DFT results

| Compound | Space group | Case | Theory | Remark | Energy of substitution [eV] |
|---|---|---|---|---|---|
| eta-Nb₃Cr₃C | - | W_Nb, substituted fraction x = 1/12 | DFT (PBEsol) | - | 0.38 |
| tetragonal cesium rhodium oxide (Cs₄RhO₄) | No. 87 | N_O, substituted fraction x = 1/16 | DFT (PBEsol) | not the ground state | 3.50 |